First-principles data

SnAl2O5 [C2/c]; r2SCAN+rVV10; energy of formation: -2.81 eV/atom
MnN2H4 [P4_2/nmc]; r2SCAN+U+rVV10; bulk modulus: 26 GPa